Computed values

Compound	Space group	Case	Method	Remark	Result
Pd4CuAl3	P4/mmm	(110) surface plane, d_slab = 4.3 Å	DFT-PBEsol	-	average DOS within approximately ±0.2 eV of the Fermi level 0.448 states/eV per atom
HfZrMoIr	F-43m	(110) surface, 11.5 Å film	DFT-PBEsol	-	average DOS within approximately ±0.2 eV of the Fermi level 0.982 states/eV per atom
CoAuIn	P3m1	(11-20) surface plane, d_slab = 8.9 Å	DFT-PBEsol	-	average DOS within approximately ±0.2 eV of the Fermi level 0.840 states/eV per atom; spin polarization ratio near the Fermi energy -47.06 %; highest spin moment of any atom 1.602 μ_B
K2OsBr6	C2/m	-	optPBE-vdW	-	average DOS within approximately ±0.2 eV of the Fermi level 0.644 states/eV per atom; spin polarization ratio near the Fermi energy -99.83 %; highest spin moment of any atom 1.427 μ_B
Mg5Bi	R32	(10-10) surface plane, d_slab = 8.0 Å	r²SCAN+D3(BJ)-ATM	-	average DOS within approximately ±0.2 eV of the Fermi level 0.403 states/eV per atom
InAuZrTe3	-	(010)-cut slab, around 8 Å in thickness, indices relative to the ordered structure's axes, outermost In exchanged for Ag	MS1	-	average DOS within approximately ±0.2 eV of the Fermi level 0.283 states/eV per atom
Y3Pd2Al	P4/mmm	-	AM05	-	average DOS within approximately ±0.2 eV of the Fermi level 0.643 states/eV per atom
Zr2PtNi2	P4/mbm	-	DFT-r2SCAN	-	average DOS within approximately ±0.2 eV of the Fermi level 0.671 states/eV per atom
Y4SiSe3	I4/mmm	(100) surface, 14.3 Å film	DFT-r2SCAN	-	average DOS within approximately ±0.2 eV of the Fermi level 0.381 states/eV per atom
In3Se4	R-3m	two-dimensional structure, 2L	r²SCAN+D3(BJ)	-	average DOS within approximately ±0.2 eV of the Fermi level 0.161 states/eV per atom
MgAu6Zn5	Immm	(001) surface plane, d_slab = 19.7 Å	BEEF-vdW	-	average DOS within approximately ±0.2 eV of the Fermi level 0.273 states/eV per atom
Sc2Cu2Sn	P4/mbm	(100) surface, 7.1 Å film	DFT (LDA)	doubtful	average DOS within approximately ±0.2 eV of the Fermi level 0.794 states/eV per atom
La5AgIn4	P4/mmm	(101) surface plane, d_slab = 10.9 Å	DFT-HSE06	-	average DOS within approximately ±0.2 eV of the Fermi level 0.886 states/eV per atom
V8Mo	I4/mmm	(100) surface plane, d_slab = 17.9 Å	HISS	-	average DOS within approximately ±0.2 eV of the Fermi level 0.906 states/eV per atom
LaCuIn	P-62m	(10-10) surface plane, d_slab = 6.4 Å	AM05	-	average DOS within approximately ±0.2 eV of the Fermi level 0.974 states/eV per atom
LaPtAlSi2	I4mm	(100) surface plane, d_slab = 6.5 Å	rev-vdW-DF2	-	average DOS within approximately ±0.2 eV of the Fermi level 0.444 states/eV per atom